Simulation summary

Formula & Symmetry & Case & Method & Remark & Result \\
\hline
clean (100) surface of TiN & - & bis(ethylcyclopentadienyl)ruthenium adsorbed on a full inhibitor layer of N,N-dimethylaniline (bound by PhNMe2 → C8H10N* + ½ H2; 2.2 per nm²), less one molecule per cell,, slab cell with a surface area of 1.78 nm² & r²SCAN+rVV10 & its electronic state is in doubt & d(C_ads–Ti_surf), shortest 2.89 Å; h(Ru) of the precursor above the uppermost heavy atom of the unperturbed layer 0.0 Å; q_Bader of the adsorbed molecule -0.05 e \\
amorphous In-Ga-Zn oxide (In:Ga:Zn = 5:1:3) & - & In atom (bonded to 6 O; 3.25 Å from the defect) at an O vacancy (charge +2; the missing O was bonded to 2 In and 1 Zn; nearest metals Zn at 2.2 Å, In at 2.3 Å, In at 2.7 Å, Zn at 3.2 Å and In at 3.3 Å) & HSE06 on r²SCAN geometries & such values missed their lab check, which had only other elements; a learned potential made the glass & C_Q(¹¹⁵In) 92 MHz \\
amorphous GaZnO_x (Ga/Zn = 1/2) & - & Ga atom (bonded to 4 O at 1.84 to 1.89 Å), melt-quench model no. 1, without defects & r²SCAN with semicore states & such values missed their lab check; a learned potential made the glass & NQCC C_Q for Ga-71 -24.4 MHz \\
amorphous InGaO_x (In/Ga = 1/1) & - & In atom (bonded to 4 O and 1 H; to 5 O without the defect; 1.94 Å from the defect) at an O vacancy holding one H (charge +1; as H on metal; the missing O was bonded to 2 In and 1 Ga; nearest metals Ga at 1.7 Å, In at 2.1 Å, In at 2.8 Å, Ga at 3.1 Å and Ga at 3.2 Å) & r2SCAN & such values missed their lab check, which had only other elements; a learned potential made the glass & C_Q(¹¹⁵In) 176 MHz; quadrupolar asymmetry parameter ηQ 0.35 \\
Si(111) surface with all other surface sites capped by H & - & reaction PH3(g) → PH2* + H* (dissociative adsorption) at two neighbouring top atoms (bare Si and bare Si), lateral cell area of 1.15 nm² & r²SCAN+rVV10 & not checked against measurements & adsorption energy before reaction, E(adsorbed) − E(separated) -1.03 eV; reaction energy relative to the separated reactants -2.62 eV \\
amorphous Al2O3 with 7.2 OH per nm² & - & reaction [C6H5S]* + MoO2Cl2 → Cl* + [C6H5S]MoO2Cl at a full inhibitor layer of benzenethiol (bound by PhSH + OH* → C6H5S* + H2O; 2.7 per nm²), less one molecule per cell,, 1.11 nm² cell & optB88-vdW//r²SCAN+rVV10 & not checked against measurements; from a constrained structure, not a true saddle; one patch of a glass that a learned potential made; the slab has a lower form; the true top may be higher & apparent activation energy relative to the separated reactants -0.68 eV; energy barrier with respect to the adsorbed state 0.76 eV \\
wurtzite ZnO & No. 186 & Li_{i} center, direction-averaged, q = +1, n_def = 1e20 cm⁻³, carrier-phonon scattering not included & HSE06 (partly with r²SCAN force constants) + T-matrix and Boltzmann transport & the same calculation in r2SCAN missed its lab check on dopants that give free carriers; the defect's scattering is probably a little low & reduction in lattice thermal conductivity at 300 K 21 %; added lattice thermal resistivity Δ(1/κL) at 300 K 5.0 m K/kW \\
monoclinic HfO2 & No. 14 & Mo_{Hf} center, spin-polarized, total moment 1 μB at charge state +1 and 2 μB at charge state 0 & HSE06 & the host also self-traps holes; such barriers missed their lab check, and real ones can be far lower & Marcus barrier for hole capture in charge state 0 0.63 eV \\
a-InGaZnO4 model prepared by cooling at 3 K/ps & - & Zn atom (bonded to 4 O; 2.27 Å from the defect) at interstitial H (charge -1; as H on metal; nearest metals In at 1.8 Å, Zn at 1.9 Å, Zn at 2.1 Å, Zn at 2.3 Å and In at 3.2 Å) & HSE06 on r²SCAN geometries & such values missed their lab check; a learned potential made the glass; usually not the lowest form at this charge; includes a lasting rearrangement of the glass; the sign means little, as η is near 1 & ⁶⁷Zn quadrupolar coupling constant C_Q -22.5 MHz \\
added Al atom in a-Hf41Si11N48 & - & largest-void insertion with ionic relaxation, mean of the per-site values & r2SCAN & a learned potential made the glass & Bader charge of Al at rest 1.55 e; Bader volume of Al at its equilibrium site 9.6 Å3; Al magmom, relaxed site 0.0 μ_B; first-neighbour distance of the Al atom at its local energy minimum 1.89 Å \\
decomposition of chemisorbed or physisorbed CH3O to surface-bound CH3 and O on Co/Si-terminated CoSi(100) & - & - & harmonic transition-state theory on rev-vdW-DF2 & this method missed its lab check on barriers & log₁₀ of the forward rate constant kf (s⁻¹) at 200 °C -1.8; log₁₀ of the forward rate constant kf (s⁻¹) at 300 °C 0.8; log₁₀ of the forward rate constant kf (s⁻¹) at 400 °C 2.7; log10 of the site-normalized backward rate constant in s⁻¹ at unit coverages, 300 °C -3.0 \\
dissociative electron capture by gaseous CrOBr3 to give CrBr3⁻ and atomic oxygen & - & - & r²SCAN-D4//ωB97X-D3(BJ) & not checked against measurements & thermodynamic energy threshold E_thr at 0 K 1.31 eV \\
gaseous Zr(SiMe3)Cl3 & - & name: trichloro(trimethylsilyl)zirconium & ωB97M-V//ωB97X-D3(BJ) & - & rms radius of the orbital vacated by ionization without geometry relaxation 1.9 Å \\
cubic GaSb & - & Zn_{i} center & HSE06 & an unsure finite-size correction; a lower state may be missing; spin-orbit coupling matters here, and is left out; this method missed its lab check & transition level ε(+1/0) measured from the VBM 0.44 eV; donor ionization energy (+1/0) 0.43 eV \\
SiGe & No. 216 & Ge primary knock-on atom (PKA), single 11.9 eV recoil event, 4 Si nearest neighbours, 144-atom supercell at 0 K, initial velocity ~3° from [-1-1-1] and 3° from the vector to one of those neighbours, aimed to miss the Si atom 2.4 Å ahead by 0.1 Å & r²SCAN molecular dynamics & - & PKA kinetic energy at t = 58.99 fs 0.11 eV; PKA kinetic energy at t = 89.66 fs 0.06 eV; PKA kinetic energy at t = 134.06 fs 0.06 eV; PKA kinetic energy at t = 198.65 fs 0.01 eV; PKA kinetic energy at t = 298.02 fs 0.00 eV; PKA kinetic energy at t = 447.07 fs 0.06 eV \\
gaseous AlMe2(OH) & - & name: hydroxodimethylaluminium & r²SCAN-D4//ωB97X-D3(BJ) & not checked against measurements & vertical ionization potential 9.51 eV; IE_ad 8.92 eV \\
gas-phase dissociative electron attachment e⁻ + BMe2(NEt2) → BMe(NEt2) + CH3⁻ & - & - & r²SCAN-D4//ωB97X-D3(BJ) & not checked against measurements & thermodynamic energy threshold E_thr at 0 K 4.13 eV \\
hexagonal Ta2N & No. 162 & r²SCAN geometry & HSE06 & - & ⟨vF⟩ 6.42 ×10⁵ m/s \\
C & No. 227 & O_{C} center, q = -1, S = 1/2, n_def = 1 × 10²⁰ cm⁻³, no scattering by free electrons or holes & HSE06 (partly with r²SCAN force constants) + T-matrix and Boltzmann transport & the same calculation in r2SCAN missed its lab check on dopants that give free carriers; leaves out scattering by the defect's spin or reorientation; rough, as its spin state depends on the k-points & mean phonon-defect scattering rate at 4 THz (mass perturbation only) 0.0045 ns⁻¹; mean phonon-defect scattering rate at 6 THz (mass perturbation only) 0.024 ns⁻¹; mean phonon-defect scattering rate at 8 THz (mass perturbation only) 0.085 ns⁻¹; mean phonon-defect scattering rate at 12 THz (mass perturbation only) 0.60 ns⁻¹; mean phonon-defect scattering rate at 16 THz (mass perturbation only) 3.7 ns⁻¹; mean phonon-defect scattering rate at 24 THz (mass perturbation only) 10 ns⁻¹ \\
gas-phase ligand-exchange reaction RhCl(PF3)2 + BH3 → RhH(PF3)2 + BH2Cl & - & - & collision-limit rate theory on PW6B95-D3(BJ)//ωB97X-D3(BJ) & not checked against measurements; no saddle was found, and the real rate may be far lower; the pair may be trapped as a complex & upper bound on log10 k_HPL at 100 °C (k in cm³/molecule/s) -9.2; upper bound on log10 k_HPL at 200 °C (k in cm³/molecule/s) -9.2; upper bound on log10 k_HPL at 300 °C (k in cm³/molecule/s) -9.1; upper bound on log10 k_HPL at 400 °C (k in cm³/molecule/s) -9.1 \\
gas-phase dissociative ionization e⁻ + Rh(C5Me5)(cod) → Rh(cod) + C5Me5⁺ + 2 e⁻ & - & cod: 1,5-cyclooctadiene & B2GP-PLYP-D3(BJ)//ωB97X-D3(BJ) & not checked against measurements & thermodynamic energy threshold E_thr at 0 K 11.17 eV \\
the gas-phase dissociation InMe2(CH2Ph) → InMe2 + CH2Ph & - & - & PBE0-D3(BJ)//ωB97X-D3(BJ) & not checked against measurements & dissociation energy at 0 K 2.13 eV \\
reaction H2* + F* → HF* + H* on Mo(110) precovered with 7.1 F per nm² & - & lateral cell area: 1.12 nm² & optB88-vdW//rev-vdW-DF2 & the same calculation in rev-vdW-DF2 missed its lab check on clean surfaces' barriers; the layer rearranges into a higher form than its reference, and a lower one may exist; the clean surface's value is doubtful & ΔΔE_TS (covered − clean, each vs. gas phase) 0.62 eV \\
S + Sb system (two neutral atoms in free space) & - & lowest state identified, atoms colliding head-on, vs. initial relative kinetic energy & scalar-relativistic PBE0 & not checked against measurements & classical turning point at 1 eV 1.764 Å; classical turning point at 3 eV 1.702 Å; classical turning point at 10 eV 1.565 Å; classical turning point at 30 eV 1.363 Å; classical turning point at 100 eV 1.074 Å; classical turning point at 300 eV 0.816 Å \\